| formula | symmetry | method | result |
|---|---|---|---|
| orthorhombic BaZn₅ | Cmcm | r2SCAN meta-GGA | rms displacement along one axis at 0 K (Ba) 0.041 Å; rms displacement along one axis at 0 K (Zn) 0.048 Å |
| orthorhombic Ru₃Al₂B₂ | Cmmm | r2SCAN meta-GGA | rms displacement along one axis at 0 K (Ru) 0.033 Å; rms displacement along one axis at 0 K (Al) 0.046 Å; rms displacement along one axis at 0 K (B) 0.058 Å |